Calculations on W₃NiB₄ (Cm) with HISS yield an average DOS within approximately ±0.2 eV of the Fermi level of 0.221 states/eV per atom.
Calculations on Mg₈SeSTe₆ (Pm) (-1% strain applied along the [010] axis) with PBEsol yield an E_strained − E_unstrained of 0.337 meV atom⁻¹ and a σ (uniaxial, tension positive) of -0.352 GPa.
With HISS, we obtain for Sn₂Ge₂Te₃Se₅ (P1) an orientationally averaged effective hole mass (harmonic average) of 0.421 m_e and an alloy formation enthalpy from the P4̄2c parent compounds SnGeSe₄ and SnGeTe₄ of 6.761 meV atom⁻¹.
With HSE06, we obtain for PtZn₂SrGe (I4mm) a volume of 20 Å^3/atom.